Simulation summary

Calculations on Mg3Zn2S5 (Immm) with DFT-PBEsol yield a volume per atom of 17 Å3/atom.